Simulation summary

## amorphous In-Ga-Zn oxide (In:Ga:Zn = 3:1:2), O atom (bonded to 1 In and 2 Ga; 2.89 Å from the defect) at an O vacancy (charge 0; the missing O was bonded to 1 In, 1 Ga and 2 Zn; nearest metals Ga at 1.7 Å, Zn at 1.8 Å, Zn at 1.9 Å, In at 2.6 Å and Ga at 3.3 Å)
HSE06 on r2SCAN geometries results
remark: such values missed their lab check; a learned potential made the glass
nuclear quadrupole coupling constant C_Q of ¹⁷O: 6.16 MHz

## Hf0.5Zr0.5O2:Ce (6.25 cat%) in the monoclinic P21/c phase, film constrained in plane to the (001) net of the polar phase, biaxially strained by 0%, own lowest-energy orientation, alloy modeled by one Hf15Zr15Ce2O64 SQS
r2SCAN+rVV10 results
remark: not checked against measurements
relative energy (polar Pca2_1 film = 0): -19.1 meV per formula unit

## vacuum-separated Hf0.5Zr0.5O2 (001) slab containing 4 cation planes and constructed from the non-centrosymmetric orthorhombic structure (space group Pca2_1), Ps along c, interleaved Hf and Zr atomic layers, H⁺(ads) on the negative surface and OH⁻(ads) on the positive, 1 each per 26 Å² cell
PBEsol on r2SCAN+rVV10 geometries results
remark: not checked against measurements; sensitive to the arrangement of H
difference in vacuum energy level, positively poled face minus negatively poled face: 0.09 eV

## gas-phase bond fission of FCN yielding CF + N, parent molecule: cyanogen fluoride
B2GP-PLYP-D3(BJ)//ωB97X-D3(BJ) results
remark: not checked against measurements
bond dissociation energy at 0 K: 7.21 eV

## β-ZrF4(100) decorated with a single ZrF4 unit, reaction Zr* + 4 F* → ZrF4(g) at the added Zr atom (originally bonded to 6 F), A = 1.54 nm² per surface cell
ωB97M-V//r2SCAN+rVV10 results
remark: not checked against measurements
E_des(etch product): 2.04 eV

## formation of neutral [Pd(OH)2(H2O)2] and H⁺ from the [Pd(OH)(H2O)3]⁺ cation in water
ωB97M-V/C-PCM//B3LYP-D4 with no outer waters and a literature proton hydration energy results
remark: the same calculation in ωB97M-V/SMD missed its lab check
acidity constant pK_a at 25 °C: 1.4

## amorphous In-Zn oxide (In:Zn = 1:3), Zn atom (bonded to 4 O; 3.47 Å from the defect) at an O vacancy (charge +2; the missing O was bonded to 2 In and 2 Zn; nearest metals In at 1.6 Å, Zn at 2.8 Å, In at 2.8 Å, Zn at 3.2 Å and Zn at 3.2 Å)
LAK on r2SCAN geometries results
remark: such values missed their lab check; a learned potential made the glass; includes a lasting rearrangement of the glass
⁶⁷Zn quadrupole coupling constant (C_Q): 9.2 MHz

## OSG (SiCOH) with one methyl group per Si atom (modeled as Si22C22O33H66), reaction Si-O + HCl → Si-Cl + H-O of one molecule with one Si-O bond, at one 1.64 Å bond picked for a low transition state, with the attacked Si bonded to O at 1.61, O at 1.64, O at 1.64 and C at 1.84 Å, and the leaving O to 2 Si at an angle of 127° to the bond
transition-state theory on r2SCAN+rVV10 results
remark: not checked against measurements; the glass is a bond-switching model; rough, as the saddle's unstable mode wasn't resolved; no tunnelling or back reaction
pre-exponential factor including the ZPE term at 25 °C (log10 of the value in s⁻¹): 10.6
log₁₀ k (k in s⁻¹, from the reactant complex, 400 °C): 0.7
log₁₀ of the pseudo-first-order rate constant per bond in s⁻¹, in equilibrium with gas at 1 bar and 400 °C: -2.6
pre-exponential factor including the ZPE term at 400 °C (log10 of the value in s⁻¹): 11.2
log₁₀ k (k in s⁻¹, from the reactant complex, 900 °C): 5.4
log₁₀ of the pseudo-first-order rate constant per bond in s⁻¹, in equilibrium with gas at 1 bar and 900 °C: 0.8